Simulation summary

Calculations on the recoil ejection of H2O from the surface of amorphous InGaZnO4 bearing OH, reconstructed and then loaded with 5.2 HCl per square nanometre (H2O kicked as a whole along the outward surface normal, no covalent bonds to the surface, O 1.08 Å below the highest atom, 1.16 nm² cell, 0 K) with DFT-r2SCAN (remark: a learned potential made the glass) yield a mean O-H bond length within the group (before the kick) of 0.97 Å, a O-H distance at its nearest contact with the surface (before the kick) of 1.44 Å, a total Bader charge of the group (before the kick) of 0.03 e and a Bader charge of the kicked O (before the kick) of -1.36 e.